{"compound": "bare AlN(10-10)", "system": "surface Al atom (bonded to 3 N, and to F of the adsorbate; 0.1 Å below the adsorbate-free surface's top heavy atom) beside intact adsorbed octafluorocyclobutane, coverage 1.08 per nm²", "method": "r2SCAN ΔSCF on r2SCAN+rVV10 geometries", "remark": "its lab check passed, but had no case like this; its calibration, in a metal, may not carry over", "Al 2p3/2 binding energy (referenced to the vacuum level of the adsorbate-free surface, calibrated to one measured line) [eV]": 78.44}
{"compound": "clean (111) surface of aluminum", "system": "surface Al atom (bonded to 5 Al, and to O and C of the adsorbate; 0.4 Å above the adsorbate-free surface's top heavy atom) beside reacted Mo(CO)6 (split into C6MoO5 (on Al) and O (on Al)), surface concentration Γ = 0.91 nm⁻²", "method": "PBEsol ΔSCF on r2SCAN+rVV10 geometries", "remark": "its lab check passed, but had no case like this; other products may be lower", "binding energy of the Al 2p3/2 photoemission line (zero at the Fermi level, calibrated using one measured line) [eV]": 72.88, "aluminum 2p3/2 core-electron binding energy shift (ΔCEBE) from the same level in the substrate [eV]": 0.24}